First-principles data

When AgCu2AsTe4 (space group Pmn21) is calculated with MACE-MPA-0 (machine-learned potential), the volume is 29 Å³/atom.
We ran PBEsol on Y2Sc3In2N7 (space group No. 160) and found that its volume is 12 Å³/atom.